DFT results

With DFT (r2SCAN), we obtain for SrMoF6 (strontium molybdenum fluoride) (I4/m, No. 87) (under uniaxial strain of -1% in the [110] direction) (remark: doubtful: two programs disagree under PBEsol) a d_min(Sr–first shell) of 2.375 angstrom and an average transverse strain of -0.289 %.